DFT results

DFT-r2SCAN predicts that zirconium trialuminide [No. 59] has a states at the Fermi level per eV per atom of its element (Zr 4d) of 0.70 and a states at the Fermi level per eV per atom of its element (Al 3p) of 0.13.